According to r2SCAN, decohesion between adjacent (110) planes in AlSb (aluminum antimonide) (F-43m) (cleaved between atomic layers 2.18 Å apart, each surface terminated by both Al and Sb) has an areal density of broken bonds of 7.4 per nm² and an elastic stiffness C′_33 (x′_3 along the plane normal) of 105 GPa. At the r2SCAN level, decohesion between adjacent (101) planes in TiAl3 (titanium trialuminide) (I4/mmm) (D0₂₂-type, symmetric Al termination, interplanar gap at the cut 0.87 Å) shows an areal density of broken bonds of 55.8 per nm² and an elastic stiffness C′_33 (x′_3 along the plane normal) of 225 GPa.